Simulation summary

CsCl-type RhIn in Pm-3m, uniaxial strain ε = +0.5% along [111]
functional: MS-B86bl
density of states within about 0.2 eV of the Fermi energy: 0.604 states/eV per atom
average electron speed at the Fermi level: 3.702 10⁵ m/s
strain-induced change in total energy: 0.224 meV/atom
σ_uniaxial (tensile > 0): 1.014 GPa

TiTaRu₂Al₄ in P4mm
functional: LAK
density of states within about 0.2 eV of the Fermi energy: 0.587 states/eV per atom

Sc₂Y₂GaAs₅ in R-3m
functional: GGA-PBEsol
density of states within about 0.2 eV of the Fermi energy: 0.232 states/eV per atom

Co₂NiGe₃ in P4/mmm
functional: DFT-LDA
density of states within about 0.2 eV of the Fermi energy: 0.797 states/eV per atom
spin polarisation in the vicinity of the Fermi level: -33.56 %
maximum site-projected spin moment: 0.429 μB

Ti₃WCN₂ in Imm2
functional: GGA-PBEsol
density of states within about 0.2 eV of the Fermi energy: 0.426 states/eV per atom

ScRhGe in P-62m, uniaxial strain ε = -0.8% along [11-20]
functional: vdW-DF2
density of states within about 0.2 eV of the Fermi energy: 0.410 states/eV per atom

B20 NiSi in P2₁3
functional: DFT-LDA
density of states within about 0.2 eV of the Fermi energy: 0.337 states/eV per atom

MoTe2F in R-3m, on the lattice of CrTe2F
functional: GGA-PBEsol
density of states within about 0.2 eV of the Fermi energy: 0.788 states/eV per atom
average electron speed at the Fermi level: 3.197 10⁵ m/s
spin polarisation in the vicinity of the Fermi level: -9.32 %
maximum site-projected spin moment: 0.919 μB

TiPt₄Al₃ in P4/mmm, constrained to the TiRu₄Al₃ lattice
functional: GGA-PBEsol
density of states within about 0.2 eV of the Fermi energy: 0.637 states/eV per atom

CsCl-type InP
functional: HSE
remark: doubtful: the k-mesh, or the interpolation on it, may be too coarse
density of states within about 0.2 eV of the Fermi energy: 0.537 states/eV per atom

Pd₂Cu₂Ag₃ in Cm, (010) plane strained biaxially by +3%
functional: vdW-DF3-opt1
density of states within about 0.2 eV of the Fermi energy: 0.307 states/eV per atom

Zr₂CoNi₃Ge₃ in Amm2, biaxially strained by +2% in the (001) plane, cell otherwise fixed
functional: GGA-PBEsol
density of states within about 0.2 eV of the Fermi energy: 0.718 states/eV per atom
strain-induced change in total energy: 14.30 meV/atom
direction-averaged in-plane stress σ_ip (positive for tension): 7.768 GPa